Q: What does LDA give for Cd2CuP2O8 (space group P-1)?
A: The net magnetic moment is 0.0 μB/atom.